1. amorphous GaZnO_x (Ga/Zn = 5/1), O atom (bonded to 3 Ga; 3.33 Å from the defect) at interstitial H (charge -1; as a hydroxyl; nearest metals Ga at 2.4 Å, Ga at 2.5 Å, Ga at 2.5 Å, Ga at 2.6 Å and Zn at 2.6 Å): HSE06 on r2SCAN geometries (remark: such values missed their lab check; a learned potential made the glass; metals trap two of the electrons; includes a lasting rearrangement of the glass) quadrupole coupling C_Q of ¹⁷O 5.34 MHz
2. amorphous In-Ga-Zn oxide (In:Ga:Zn = 10:1:1), O atom (neighbours Ga at 1.85 Å (which has 4 O), Zn at 1.99 Å (4 O), In at 2.17 Å (6 O), In at 2.43 Å (4 O); 3.06 Å from the defect) at an O vacancy holding two H (charge 0; as two H on metals; the missing O was bonded to 3 In and 1 Ga; nearest metals Ga at 1.8 Å, In at 2.3 Å, In at 2.4 Å, In at 2.5 Å and In at 3.6 Å): LAK on r2SCAN geometries (remark: such values missed their lab check; a learned potential made the glass; includes a lasting rearrangement of the glass; the sign means little, as η is near 1) quadrupole coupling C_Q of ¹⁷O 1.64 MHz, field-gradient asymmetry η 0.87
3. amorphous In-Zn oxide (In:Zn = 1:2), O atom (bonded to 3 In and 1 Zn at 1.99 to 2.40 Å), defect-free, quenched sample 5: HSE06 on r2SCAN geometries (remark: such values missed their lab check; a learned potential made the glass) quadrupole coupling C_Q of ¹⁷O -2.03 MHz
4. amorphous InGaZnO_x (In/Ga/Zn molar ratio 2/3/1), O atom (bonded to 1 In and 2 Ga; 3.79 Å from the defect) at interstitial H (charge -1; as H on metal; nearest metals Ga at 1.5 Å, Ga at 2.5 Å, Ga at 2.7 Å, In at 2.9 Å and In at 3.2 Å): HSE06 on r2SCAN geometries (remark: such values missed their lab check; a learned potential made the glass; usually not the lowest form at this charge) quadrupole coupling C_Q of ¹⁷O 6.56 MHz
5. low-density amorphous InGaZnO$_{4}$ (5.24 g/cm³), O atom (bonded to 1 Ga and 3 Zn; 2.73 Å from the defect) at interstitial H (charge +1; as a hydroxyl; nearest metals Zn at 2.4 Å, Zn at 2.4 Å, Zn at 2.7 Å, In at 2.8 Å and Ga at 2.9 Å): HSE06 on r2SCAN geometries (remark: such values missed their lab check; a learned potential made the glass; includes a lasting rearrangement of the glass) quadrupole coupling C_Q of ¹⁷O -2.53 MHz
6. amorphous InGaZnO_x (In/Ga/Zn molar ratio 3/1/1), O atom (bonded to 2 In and 1 Ga at 1.86 to 2.08 Å), defect-free, quenched sample 7: r2SCAN meta-GGA (remark: such values missed their lab check; a learned potential made the glass) quadrupole coupling C_Q of ¹⁷O 6.24 MHz, field-gradient asymmetry η 0.54
7. amorphous Ga2O3, O atom (bonded to 3 Ga; 2.45 Å from the defect) (the lower in coupling of 2 such) at an O vacancy holding two H (charge 0; as two H on metals; the missing O was bonded to 3 Ga; nearest metals Ga at 1.9 Å, Ga at 2.2 Å, Ga at 2.6 Å, Ga at 2.7 Å and Ga at 2.9 Å): r2SCAN meta-GGA (remark: such values missed their lab check; a learned potential made the glass) quadrupole coupling C_Q of ¹⁷O 5.07 MHz, field-gradient asymmetry η 0.43
8. amorphous In-Ga oxide (In:Ga = 2:1), O atom (bonded to 4 In at 2.11 to 2.52 Å), defect-free, quenched sample 3: r2SCAN meta-GGA (remark: such values missed their lab check; a learned potential made the glass) quadrupole coupling C_Q of ¹⁷O -3.62 MHz, field-gradient asymmetry η 0.37
9. amorphous Ga-Zn oxide (Ga:Zn = 1:2), O atom (bonded to 2 Ga and 2 Zn; 3.34 Å from the defect) at an O vacancy holding two H (charge 0; as two H on metals; the missing O was bonded to 4 Zn; nearest metals Zn at 1.6 Å, Zn at 1.8 Å, Zn at 2.3 Å, Zn at 2.6 Å and Zn at 3.4 Å): HSE06 on r2SCAN geometries (remark: such values missed their lab check; a learned potential made the glass) quadrupole coupling C_Q of ¹⁷O -3.61 MHz
10. amorphous GaZnO_x (Ga/Zn = 2/1), O atom (bonded to 3 Ga at 1.84 to 2.00 Å), defect-free, quenched sample 8: HSE06 on r2SCAN geometries (remark: such values missed their lab check; a learned potential made the glass) quadrupole coupling C_Q of ¹⁷O 4.58 MHz
11. amorphous In-Ga oxide (In:Ga = 3:1), O atom (bonded to 2 In and 1 Ga at 1.86 to 2.14 Å), defect-free, quenched sample 8: r2SCAN meta-GGA (remark: such values missed their lab check; a learned potential made the glass) quadrupole coupling C_Q of ¹⁷O 5.07 MHz, field-gradient asymmetry η 0.66
12. amorphous InGaO_x (In/Ga = 1/2), O atom (bonded to 1 In and 2 Ga; 2.62 Å from the defect) at an O vacancy (charge 0; the missing O was bonded to 3 Ga; nearest metals Ga at 1.6 Å, Ga at 2.0 Å, Ga at 2.1 Å, In at 3.3 Å and Ga at 3.4 Å): r2SCAN meta-GGA (remark: such values missed their lab check; a learned potential made the glass; includes a lasting rearrangement of the glass) quadrupole coupling C_Q of ¹⁷O 3.54 MHz, field-gradient asymmetry η 0.11
13. amorphous In-Ga-Zn oxide (In:Ga:Zn = 1:1:2), O atom (bonded to 1 In, 1 Ga and 1 Zn; 3.34 Å from the defect) at an O vacancy (charge 0; the missing O was bonded to 1 In, 1 Ga and 2 Zn; nearest metals Zn at 1.8 Å, In at 1.9 Å, Zn at 1.9 Å, Ga at 2.5 Å and Zn at 3.4 Å): r2SCAN meta-GGA (remark: such values missed their lab check; a learned potential made the glass) quadrupole coupling C_Q of ¹⁷O 5.57 MHz, field-gradient asymmetry η 0.32
14. amorphous InZnO_x (In/Zn = 5/1), O atom (bonded to 4 In; 3.08 Å from the defect) at interstitial H (charge -1; as a hydroxyl; nearest metals Zn at 2.5 Å, In at 2.6 Å, In at 2.9 Å, In at 2.9 Å and In at 3.0 Å): r2SCAN meta-GGA (remark: such values missed their lab check; a learned potential made the glass; it may ionize in a larger cell; metals trap two of the electrons, and in HSE06 such forms are almost never as stable as charge +1) quadrupole coupling C_Q of ¹⁷O 1.74 MHz, field-gradient asymmetry η 0.47
15. amorphous In-Ga oxide (In:Ga = 1:1), O atom (bonded to 3 Ga; 3.15 Å from the defect) at an O vacancy with one H 2.1 Å away (charge -1; as H on metal; the missing O was bonded to 2 In and 1 Ga; the metals nearest to the vacant site are Ga at 1.6 Å, In at 2.0 Å, In at 2.2 Å, In at 3.7 Å and Ga at 3.7 Å): HSE06 on r2SCAN geometries (remark: such values missed their lab check; a learned potential made the glass; it may ionize in a larger cell; metals trap two of the electrons, and in HSE06 such forms are almost never as stable as charge +1) quadrupole coupling C_Q of ¹⁷O 6.00 MHz
16. amorphous InGaZnO_x (In/Ga/Zn molar ratio 1/2/1), O atom (bonded to 2 Ga and 1 Zn at 1.86 to 2.02 Å), defect-free, quenched sample 7: HSE06 on r2SCAN geometries (remark: such values missed their lab check; a learned potential made the glass; the sign means little, as η is near 1) quadrupole coupling C_Q of ¹⁷O 3.73 MHz
17. amorphous InGaZnO_x (In/Ga/Zn molar ratio 4/1/1), O atom (bonded to 3 In and 1 Zn at 2.08 to 2.43 Å), defect-free, quenched sample 7: HSE06 on r2SCAN geometries (remark: such values missed their lab check; a learned potential made the glass) quadrupole coupling C_Q of ¹⁷O -4.11 MHz
18. amorphous InGaZnO_x (In/Ga/Zn molar ratio 1/4/1), O atom (bonded to 1 In, 1 Ga and 1 Zn; 3.69 Å from the defect) at interstitial H (charge +1; as a hydroxyl; nearest metals Ga at 2.3 Å, In at 2.5 Å, In at 2.5 Å, Ga at 2.6 Å and Ga at 2.8 Å): HSE06 on r2SCAN geometries (remark: such values missed their lab check; a learned potential made the glass) quadrupole coupling C_Q of ¹⁷O 5.03 MHz
19. amorphous GaZnO_x (Ga/Zn = 1/1), O atom (bonded to 1 Ga and 2 Zn at 1.80 to 1.93 Å), defect-free, quenched sample 5: r2SCAN meta-GGA (remark: such values missed their lab check; a learned potential made the glass) quadrupole coupling C_Q of ¹⁷O 5.46 MHz, field-gradient asymmetry η 0.25
20. amorphous InZnO_x (In/Zn = 1/1), O atom (bonded to 3 In and 1 Zn; 3.65 Å from the defect) at an O vacancy holding one H (charge +1; as H on metal; the missing O was bonded to 1 In and 3 Zn; nearest metals Zn at 2.0 Å, In at 2.2 Å, Zn at 2.3 Å, In at 3.0 Å and Zn at 3.1 Å): r2SCAN meta-GGA (remark: such values missed their lab check; a learned potential made the glass; includes a lasting rearrangement of the glass) quadrupole coupling C_Q of ¹⁷O 2.50 MHz, field-gradient asymmetry η 0.46
21. amorphous InGaZnO_x (In/Ga/Zn molar ratio 2/1/3), O atom (bonded to 3 In and 1 Zn at 2.10 to 2.43 Å), defect-free, quenched sample 7: r2SCAN meta-GGA (remark: such values missed their lab check; a learned potential made the glass; the sign means little, as η is near 1) quadrupole coupling C_Q of ¹⁷O 3.27 MHz, field-gradient asymmetry η 0.93
22. amorphous GaZnO_x (Ga/Zn = 1/5), O atom (of a hydroxyl; neighbours Zn at 2.02 Å (which has 4 O), Zn at 2.10 Å (4 O), Zn at 2.10 Å (4 O); H at 0.968 Å; 0.97 Å from the defect) at an O vacancy holding two H (charge +2; as one H on metal and a hydroxyl; the missing O was bonded to 1 Ga and 3 Zn; nearest metals Ga at 1.8 Å, Zn at 1.9 Å, Zn at 2.5 Å, Ga at 3.2 Å and Zn at 3.2 Å): LAK on r2SCAN geometries (remark: such values missed their lab check; a learned potential made the glass) quadrupole coupling C_Q of ¹⁷O -7.08 MHz, field-gradient asymmetry η 0.37
23. amorphous InGaZnO_x (In/Ga/Zn molar ratio 2/1/2), O atom (bonded to 1 In, 1 Ga and 2 Zn at 1.84 to 2.33 Å), defect-free, quenched sample 5: HSE06 on r2SCAN geometries (remark: such values missed their lab check; a learned potential made the glass) quadrupole coupling C_Q of ¹⁷O 4.27 MHz
24. amorphous InZnO_x (In/Zn = 1/3), O atom (neighbours Zn at 1.92 Å (which has 4 O), Zn at 1.95 Å (3 O), Zn at 1.98 Å (4 O), Zn at 2.05 Å (4 O); 2.71 Å from the defect) at an O vacancy (charge 0; the missing O was bonded to 1 In and 3 Zn; nearest metals Zn at 1.5 Å, Zn at 1.5 Å, In at 2.1 Å, Zn at 2.5 Å and Zn at 3.0 Å): r2SCAN meta-GGA (remark: such values missed their lab check; a learned potential made the glass; it may ionize in a larger cell) quadrupole coupling C_Q of ¹⁷O 3.12 MHz, field-gradient asymmetry η 0.16